DFT results

compound, space group, case, functional, remark, result
monoclinic (P21/c) HfO2 with Lu on 18.8% of the cation sites and compensating vacancies on 4.69% of the O sites, -, "stress-free, one quasi-random Hf26Lu6O61 cell", HSE06, -, "mean static k value at fixed strain 16.0; minimum principal static dielectric constant (clamped, constant strain) 14.3; intermediate principal static dielectric constant at constant strain 16.5; largest principal static dielectric constant at fixed strain 17.3"
H-passivated AlN(0001), -, "reaction Mg(C5H5)2(g) + H* → MgC5H5* + C5H6(g) (exchange with a surface group; the molecule's C atom bonds to the surface group's H atom, and the rest of the molecule stays on the surface) at a surface Al atom, H on three top atoms in four, 1.00 nm² cell", transition-state theory on rev-vdW-DF2//r2SCAN+rVV10, not checked against measurements; the products lie above the transition state, "log₁₀ of the first-order rate constant for crossing the barrier from an intermediate, in s⁻¹, at 1100 °C 5.8; log₁₀ of the first-order rate constant for crossing the barrier from an intermediate, in s⁻¹, at 1350 °C 7.0; log₁₀ of the first-order rate constant for crossing the barrier from an intermediate, in s⁻¹, at 1600 °C 7.8"
"amorphous Si2N2O with 1.7 NH2, 3.4 OH and 3.4 NH per nm²", -, "(dimethylamino)trimethylsilane adsorbed, 1.18 nm² cell, gas at 10 Pa", transition-state theory on optB88-vdW//r2SCAN+rVV10, not checked against measurements; one patch of a glass that a learned potential made; the slab has a lower form, "common logarithm of the fraction of sites occupied by the intact molecule at equilibrium at 250 °C, disregarding reactions -5.7"
underdense amorphous InGaZnO4 of density 5.53 g/cm³, -, "In atom (bonded to 5 O at 2.11 to 2.15 Å), defect-free, quenched sample 6", r2SCAN, "such values missed their lab check, which had only other elements; a learned potential made the glass", ¹¹⁵In quadrupolar coupling constant C_Q 188 MHz; EFG asymmetry parameter η 0.64
the aqueous cleavage of the Si-O bond of SiH2(SiH3)-OH (a cluster model of silicon) by HF with H3O⁺, -, "3 further explicit waters, etchant at 1 mol/L, its parts already together, associative path", ωB97M-V/SMD//B3LYP-D4, this method missed its lab check, "ΔG of the reactant complex vs. separated reactants (25 °C) 26.8 kJ mol⁻¹; Gibbs free energy of the first transition state (Si-F bond formation and 2 H transfers) relative to the separated reactants at 25 °C 45.8 kJ mol⁻¹; G(adduct intermediate) − G(separated reactants) at 25 °C 10.5 kJ mol⁻¹; product-complex free energy at 25 °C, referenced to the free reactants -0.4 kJ mol⁻¹"
bare (110) face of tungsten, -, "reaction AlEt3 → C6H14Al* + H* (by C-H scission; AlEt3 = triethylaluminium) at a full inhibitor layer of (dimethylamino)trimethylsilane (bound by SiMe3(NMe2) → SiC5H14N* + ½ H2; 2.0 per nm²), 1.48 nm² cell", rev-vdW-DF2//r2SCAN+rVV10, not checked against measurements; the top may be a constrained point on the way into the layer, "ΔE‡ relative to the separated reactants 0.23 eV; shift of the transition-state energy by the inhibitor, inhibited less uninhibited surface, each at its best site 2.15 eV"
reaction Co(EtCp)2* → Co(EtCp)* + (EtCp)* on Si-terminated CoSi2(111), -, -, rev-vdW-DF2, this method puts whole depositions too far uphill, Δ_rE for separately adsorbed species -1.38 eV
bare RuAl(110) surface, -, "C atom (in CH3; bonded to 3 H, and to 2 Ru and Al of the surface) of reacted SiMe3(OMe) (split into C3H9OSi (on Al and Ru) and CH3 (on Al and Ru)), coverage 1.00 per nm²", r2SCAN ΔSCF on r2SCAN+rVV10 geometries, "its lab check passed, but had no case like this; other products may be lower", C 1s core-level binding energy relative to E_F (calibrated against one experimental peak) 284.17 eV
CaSi2, R-3m, "C on Si's site, the 6c Si site whose nearest neighbor is Si at 2.43 Å", RPBE + defect scattering theory, not checked against measurements, orientationally averaged specific residual resistivity (dilute limit) 10.2 μΩ cm per at.%
gas-phase SiH2Cl2 fragmenting into SiHCl2 and atomic hydrogen, -, -, PBE0-D3(BJ)//ωB97X-D3(BJ), not checked against measurements, dissociation energy at 0 K 3.67 eV
gas-phase dissociation GaCl(NMe2)2 → Ga(NMe2)2 + Cl, -, -, r2SCAN-D4//ωB97X-D3(BJ), not checked against measurements, dissociation energy at 0 K 4.45 eV
self-trapped hole center in the peroxide configuration (q = +2) in amorphous In-Ga-Zn oxide (1:3:6 cation ratio), -, "on atoms within a few Å of an O site at the top of the valence band, originally bonded to Zn at 1.95 Å, Zn at 1.96 Å, Zn at 2.04 Å, Zn at 2.06 Å", HSE06 (relaxed in HSE06), "a learned potential made the glass; not checked against measurements, and a related check on crystals missed; one site in one model", effective U of the defect -0.56 eV
"H-precovered 4H-SiC(0001) surface with bilayer steps, bare only where the reaction needs open sites", -, "reaction SiH3* + H* → SiH2* + H2(g) (elimination from an adsorbed fragment; the group's H leaves with the other site's H, and its Si atom bonds to that site) at an atom of a step's edge and the lower terrace's nearest (C-SiH3 and Si-H), 2.62 nm² cell", transition-state theory on r2SCAN+rVV10, not checked against measurements; a lower path may exist, log10(k/s⁻¹) from the start of the reaction path at 1100 °C 2.6; log10(k/s⁻¹) from the start of the reaction path at 1350 °C 4.2; log10(k/s⁻¹) from the start of the reaction path at 1600 °C 5.4
CC(O)CC(CF3)O(ads) → CC(O)CC(CF2)O(ads) + F(ads) on Al-terminated θ-phase CuAl2(001), -, -, rev-vdW-DF2, this method missed its lab check; the surface itself rearranges, "intrinsic activation energy of the surface step, from the adsorbed reactant 0.23 eV"
5-layer stack of WSe2 in AbA BcB AbA BcB CbC stacking, -, "sites lettered from the bottom, anions in capitals", rev-vdW-DF2, not checked against measurements, van der Waals gap between the facing atomic planes of layers 1 and 2 from the bottom 3.184 Å; van der Waals gap between the facing atomic planes of layers 2 and 3 from the bottom 3.186 Å; van der Waals gap between the facing atomic planes of layers 3 and 4 from the bottom 3.186 Å; van der Waals gap between the facing atomic planes of layers 4 and 5 from the bottom 3.176 Å
monoclinic HfO2, P21/c, "Ti on Hf's site, charge -2, spin 1, about C1 symmetry, nucleus: O with 2 Hf at 1.97 to 2.04 Å and 1 Ti at 2.14 Å, 2.14 Å from the atom with the most spin", r2SCAN on HSE06 geometries, in a test radical the isotropic part was over 25% off the all-electron value, Fermi contact hyperfine coupling a_iso of ¹⁷O 0.68 MHz; ¹⁷O anisotropic HFCC A_aniso (A∥ = A_iso + 2A_aniso) -0.49 MHz
isolated system of one neutral calcium atom and one neutral lutetium atom, -, "lowest electronic state found, relative to the separate atoms", scalar-relativistic ωB97M-V, not checked against measurements, energy relative to the separated atoms at R = 0.7 Å 591.1 eV; energy relative to the separated atoms at R = 0.8 Å 356.4 eV; energy relative to the separated atoms at R = 0.9 Å 220.6 eV; energy relative to the separated atoms at R = 1 Å 141.1 eV; energy relative to the separated atoms at R = 1.1 Å 92.64 eV; energy relative to the separated atoms at R = 1.2 Å 62.43 eV
isolated Sb atom on free-standing monolayer 1H-MoS2 with one Nb-for-Mo substitution, -, -, rev-vdW-DF2 on r2SCAN+rVV10 geometries, the same calculation in r2SCAN+rVV10 missed its lab check, "maximum binding energy over all sites, relative to the free atom (positive = bound) 1.47 eV; saddle-point energy for passing through, measured from the free-atom limit 4.99 eV; lowest-energy-site energy with respect to an adatom on the pristine monolayer -0.98 eV; E_TS for penetration vs. adatom on the pristine sheet 5.48 eV"
amorphous HfSiO4, -, "reaction Hf-O + H2 → Hf-H + H-O of one molecule with one Hf-O bond, at one 2.1 Å bond picked for a low transition state, with the attacked Hf bonded to 5 O, and the leaving O to 3 Hf at angles of 97° and 108° to the bond", PBE0-D3(BJ) on r2SCAN+rVV10 geometries, the same calculation in r2SCAN+rVV10 missed its lab check on reaction energies; a learned potential made the glass; the search is unsure in glasses with a metal; the attacked bond doesn't fully break, "energy change on reaction, starting from the free gas and the gas-free glass (negative when favoured) 0.83 eV"
F at the coincidence interface of Mo(110) with Si-terminated 3C-SiC(111), -, "one solute atom per 0.84 nm², matched at 6:5 surface cells, rotated by 19.5°, SiC strained by 2.3% and 0.2%", PBEsol, "the same calculation in r2SCAN missed its lab check; an idealized interface, with no sites tried inside the SiC; includes a transfer of charge that parted faces wouldn't have", "Rice-Wang ΔW_sep per solute, solute retained on the cleaved SiC surface (< 0 embrittling) -4.35 eV"
gaseous SiF3I, -, 10 Pa in 100 Pa of N2, unimolecular rate theory on PBE0-D3(BJ), the same calculation in ωB97M-V missed its lab check on main-group rates, decadic logarithm of the maximum total rate coefficient for single-step unimolecular decomposition in s⁻¹ at 100 °C -28.9; decadic logarithm of the maximum total rate coefficient for single-step unimolecular decomposition in s⁻¹ at 200 °C -19.8; decadic logarithm of the maximum total rate coefficient for single-step unimolecular decomposition in s⁻¹ at 300 °C -14.0; decadic logarithm of the maximum total rate coefficient for single-step unimolecular decomposition in s⁻¹ at 400 °C -10.0; temperature giving an upper bound of 0.01 s⁻¹ on the total first-order rate constant for one-step unimolecular decomposition 785 °C
gas-phase reaction Sc(N(CH3)2)3 → Sc(N(CH3)2)2 + N(CH3)2, -, -, RPBE//PBE0-D3(BJ), not checked against measurements, ΔH_rxn at 298 K 308.6 kJ mol⁻¹
initially clean Al(111) after adsorption of 21.8 O atoms per nm², -, 0.83 nm² cell, r2SCAN+rVV10, "a rebuilt layer, which a real surface needn't reach; from a provisional projection", "mean ICOHP of the intact Al–Al back bonds before modification, for surface Al bonded to 1 O of the added atoms -1.71 eV; average back-bond ICOHP to Al after surface modification (unbroken bonds, surface Al with 1 added O) -1.77 eV"
gas-phase dissociative electron attachment e⁻ + BMe2(NHtBu) → BMe(NHtBu)⁻ + CH3, -, -, B2GP-PLYP-D3(BJ)//ωB97X-D3(BJ), not checked against measurements, thermodynamic threshold energy at 0 K 4.23 eV
the bcc Mo(110) / 12.5 C atoms per nm² / bcc Mo(110) junction, -, "listed from the bottom up, close-packed rows parallel", r2SCAN, an idealized interface; a lower structure may exist, net charge per unit area of the C from Bader analysis -18.5 e/nm²
gas-phase ion-pair formation e⁻ + TiCp(OMe) → TiCp⁺ + OCH3⁻ + e⁻, -, -, B2GP-PLYP-D3(BJ)//ωB97X-D3(BJ), not checked against measurements, thermodynamic threshold energy at 0 K 9.11 eV
a-In-Ga-O (cation ratio In:Ga = 2:1), -, "O atom (bonded to 2 In and 1 Ga; 3.71 Å from the defect) at an O vacancy holding one H (charge +1; as H on metal; the missing O was bonded to 3 In and 1 Ga; nearest metals In at 2.1 Å, Ga at 2.1 Å, In at 2.4 Å, In at 2.6 Å and In at 3.3 Å)", r2SCAN, "not checked against measurements; a learned potential made the glass; without the cell's charged background, about 0.2 eV higher per unit of positive charge; with the core hole its sign may differ", initial-state chemical shift of the O 1s binding energy from its mean in the defect-free film -0.32 eV; initial-state O 1s core-level binding energy shift relative to the same atom in the defect-free structure 0.27 eV
"tetragonal (P42/nmc) HfO2 co-doped with Al on 12.5% and Ce on 6.25% of the cation sites, with compensating vacancies on 3.12% of the O sites", -, "stress-free, one quasi-random Hf26Al4Ce2O62 cell", HSE06, "the same calculation in r2SCAN+rVV10 missed its lab check; the tetragonal cell is distorted, and is tetragonal only on average", "mean static k value at fixed strain 25.2; minimum principal static dielectric constant (clamped, constant strain) 19.6; intermediate principal static dielectric constant at constant strain 26.3; largest principal static dielectric constant at fixed strain 29.6"
non-crystalline In–Ga–Zn oxide with [In]:[Ga]:[Zn] = 3:1:2, -, "Ga atom (with a share of the trapped electrons; neighbours O at 1.86, 1.88 and 1.97 Å; nearest metal In at 2.59 Å; 2.98 Å from the defect) at an O vacancy holding one H (charge -1; as H on metal; the missing O was bonded to 2 In and 1 Ga; nearest metals In at 2.0 Å, In at 2.3 Å, Ga at 2.4 Å, Ga at 3.0 Å and Zn at 3.5 Å)", LAK ΔSCF on r2SCAN geometries, "not checked against measurements; a learned potential made the glass; metals trap two of the electrons, and in HSE06 such forms are almost never as stable as charge +1; without the cell's charged background, about 0.2 eV higher per unit of positive charge", ΔBE(Ga 2p) relative to the Ga mean in the defect-free film -0.40 eV
O6Pb2TiZr, R3m, "Y_{Pb}, on the 3a site with 9 O neighbours at a mean 2.77 Å", r2SCAN with HSE06 band edges, a further charge may be stable; this method missed its lab check, only stable charge state q 1 e
β-Si3N4(0001) with 6.0 NH2 and 6.0 NH per nm², -, "etch step (*N)2(*NH)SiCl + HF(g) + H2O(g) → (*N)2(*NH)SiF + HCl(g) + H2O(g) (HF replacing Cl, with H2O as the proton's relay), 1.50 nm² cell", r2SCAN+rVV10, this method missed its lab check on barriers, reaction barrier measured from the adsorbed initial state 1.62 eV; saddle-point energy relative to the separated-reactant asymptote 0.45 eV; ΔE‡_rev (adsorbed products → TS) 1.84 eV
"layered hexagonal Al0.75Sc0.25N doped with 8.33 cat% Ga, held flat", -, "clamped to the wurtzite phase's (0001) plane at -3% biaxial strain, one quasi-random Al32Sc12Ga4N48 cell", r2SCAN+rVV10, -, mean Bader charge on Al atoms 2.52 e; mean Bader charge on Ga atoms 1.69 e; mean Bader charge on Sc atoms 1.84 e; mean Bader charge on N atoms -2.28 e